Calculated properties

Y2MgSnO6 (P21/c, monoclinic)
functional: an optimally tuned hybrid (PBE-based, with a spin-orbit correction)
computed excess of the least direct gap over the band gap, by the optimally tuned hybrid: 0.00 eV

Sr3PbTe4 (Pm-3m, cubic)
functional: an optimally tuned hybrid (PBE-based, with a spin-orbit correction)
computed excess of the least direct gap over the band gap, by the optimally tuned hybrid: 0.00 eV

silicon(IV) oxide (I-42d, tetragonal)
functional: an optimally tuned hybrid (PBE-based)
computed excess of the least direct gap over the band gap, by the optimally tuned hybrid: 0.00 eV
tuned share of exact exchange at short range: 39.8 %
spread of the Wannier function that it's tuned on: 1.26 Å²

Li3Be2(PO4)F4 (I-4, tetragonal)
functional: an optimally tuned hybrid (PBE-based)
computed excess of the least direct gap over the band gap, by the optimally tuned hybrid: 0.26 eV
tuned share of exact exchange at short range: 41.4 %
spread of the Wannier function that it's tuned on: 3.64 Å²

LuYMgSnO6 (P21, monoclinic)
functional: an optimally tuned hybrid (PBE-based, with a spin-orbit correction)
computed excess of the least direct gap over the band gap, by the optimally tuned hybrid: 0.00 eV

K4(SeS)(CO3) (P3m1)
functional: an optimally tuned hybrid (PBE-based, with a spin-orbit correction)
computed excess of the least direct gap over the band gap, by the optimally tuned hybrid: 0.00 eV

lithium tetraiodoindate (P21/c, monoclinic)
functional: an optimally tuned hybrid (PBE-based, with a spin-orbit correction)
computed excess of the least direct gap over the band gap, by the optimally tuned hybrid: 0.00 eV